{"compound": "Sc4Ni2In3Si", "space_group": "Pmc2_1", "method": "r²SCAN", "net magnetic moment [μB per atom]": 0.00}
{"compound": "TiRu2O6", "space_group": "Cmmm", "method": "r²SCAN", "net magnetic moment [μB per atom]": 0.00}
{"compound": "Mg3HfO5", "space_group": "C2/m", "method": "r²SCAN", "net magnetic moment [μB per atom]": 0.00}
{"compound": "Sr3Cr2O7", "space_group": "I4/mmm", "method": "r2SCAN+U", "net magnetic moment [μB per atom]": 0.00}
{"compound": "LiCuMgSiS4", "space_group": "I-4", "method": "r²SCAN", "net magnetic moment [μB per atom]": 0.00}
{"compound": "Be6In5Al7Si6N24", "space_group": "P1", "method": "r²SCAN", "net magnetic moment [μB per atom]": 0.00}
{"compound": "Mg3MnFe4Mo4O16", "space_group": "Cm", "method": "r2SCAN+U", "net magnetic moment [μB per atom]": 0.32}
{"compound": "Cu3SF", "space_group": "P2_12_12_1", "method": "r2SCAN+rVV10", "net magnetic moment [μB per atom]": 0.00}
{"compound": "ZnCo3Sb4O14", "space_group": "P63", "method": "r2SCAN+U", "remark": "the magnetic order is undecided", "net magnetic moment [μB per atom]": 0.00}
{"compound": "Rh3Sn", "space_group": "I4/mmm", "method": "r²SCAN", "net magnetic moment [μB per atom]": 0.00}
{"compound": "TaIr12In3B2", "space_group": "R3m", "method": "r²SCAN", "net magnetic moment [μB per atom]": 0.00}
{"compound": "ThVO4", "space_group": "Cmc2_1", "method": "HSE06", "net magnetic moment [μB per atom]": 0.00}
{"compound": "Ni2TiS4", "space_group": "Imma", "method": "r²SCAN", "net magnetic moment [μB per atom]": 0.01}
{"compound": "Ba2LaRuNb4O15", "space_group": "P4/mbm", "method": "r²SCAN", "net magnetic moment [μB per atom]": 0.00}
{"compound": "ScMgGeP3", "space_group": "R3m", "method": "r2SCAN+rVV10", "net magnetic moment [μB per atom]": 0.00}
{"compound": "TiVGa", "space_group": "P6_3/mmc", "method": "PBEsol", "net magnetic moment [μB per atom]": 0.00}
{"compound": "Sn2C", "space_group": "P2_1", "method": "r²SCAN", "net magnetic moment [μB per atom]": 0.00}
{"compound": "MnNi2Bi", "space_group": "P2_1/m", "method": "r2SCAN+rVV10", "remark": "the magnetic order is undecided", "net magnetic moment [μB per atom]": 1.18}
{"compound": "Ca2Y2O5", "space_group": "Cmcm", "method": "r²SCAN", "net magnetic moment [μB per atom]": 0.00}
{"compound": "W4Al", "space_group": "I4/m", "method": "r²SCAN", "net magnetic moment [μB per atom]": 0.00}
{"compound": "SbSiSe4", "space_group": "R-3m", "method": "r2SCAN+rVV10", "net magnetic moment [μB per atom]": 0.00}
{"compound": "TaAu3", "space_group": "Pm-3m", "method": "r2SCAN+rVV10", "net magnetic moment [μB per atom]": 0.00}
{"compound": "BaCo4Pt2", "space_group": "P-3", "method": "r²SCAN", "remark": "the magnetic order is undecided", "net magnetic moment [μB per atom]": 1.04}
{"compound": "Li4TaO4", "space_group": "I4/m", "method": "r²SCAN", "net magnetic moment [μB per atom]": 0.00}